Calculated properties

## WK$_2$Cl$_4$Br$_2$ in #87
DFT (PBEsol) results
remark: doubtful: the cells may be in different spin or electronic states, so their differences needn't come from the stated change
DOS within ~0.4 eV of E$_F$: 0.793 states/eV per atom

## Al$_6$CuNi$_3$Pt$_2$ in #38, neutral Al-site vacancy (next to 6 Al, 4 Ni and 4 Pt), 24-atom supercell
hybrid DFT (HSE06) results
DOS within ~0.4 eV of E$_F$: 0.272 states/eV per atom

## Y$_6$Si$_2$SbTe$_3$ in #2, neutral Te-site vacancy (site 2 of 2), 36-atom supercell
DFT (r2SCAN) results
DOS within ~0.4 eV of E$_F$: 0.307 states/eV per atom

## Al$_2$Sc$_2$La in #127, (100) surface plane, 17.0 Å slab
HISS+SOC results
workfunction: 4.02 eV

## Ir$_6$Co$_2$RhTi$_3$ in #10
PET-OMat-S (machine-learned potential) results
bulk modulus B$_0$: 252 GPa

## MoTiHf$_4$Si$_4$ in #83
SCAN results
remark: doubtful: it includes the strain energy of another functional's geometry
enthalpy of formation: -0.79 eV atom⁻¹

## Ti2RuCoSi2 in Pmn21, (010) surface, 12.2 Å film
r²SCAN+rVV10 results
DOS within ~0.2 eV of E$_F$: 0.749 states/eV per atom

## BiMnNa in #129, neutral native Mn interstitial, 24-atom simulation cell, with respect to the elemental phases
DFT (PBEsol) results
defect formation energy: 1.98 eV

## AuCa$_2$Sr in #123, neutral Sr-site vacancy, 32-atom simulation cell, with respect to the elemental phases
hybrid DFT (HSE06) results
remark: doubtful: it includes the strain energy of another functional's geometry
defect formation energy: 0.36 eV

## Al$_3$CuPt$_2$ in #115, Cd replacing Al (next to 4 Pt), substituted fraction x = 1/12
hybrid DFT (HSE06) results
remark: doubtful: it includes the strain energy of another functional's geometry
substitution energy: 1.44 eV

## AlLuSi in #63
optB88-vdW results
DOS within ~0.2 eV of E$_F$: 0.286 states/eV per atom

## SnAu$_5$ in #155, Sb replacing Au (next to 9 Au and 3 Sn), substituted fraction x = 1/20
DFT (PBEsol) results
remark: doubtful
substitution energy: 0.56 eV

## W$_4$Ti in #87, (101) surface plane, 8.6 Å slab
BLYP results
remark: doubtful: it includes the strain energy of another functional's geometry
surface energy per unit area: 2.57 J/m2

## NbHf$_2$CN$_2$ in #107, Ti replacing Hf (next to 4 C and 2 N), substituted fraction x = 1/10
hybrid DFT (HSE06) results
DOS within ~0.4 eV of E$_F$: 0.259 states/eV per atom

## TlRbCsSb in #44
MS-B86bl results
remark: doubtful: so small a gap may close between the k-points
calculated E$_{gap}$: 0.03 eV

## RhPdZnGa in P4mm, (110) surface, 8.6 Å film
TASK results
workfunction: 4.54 eV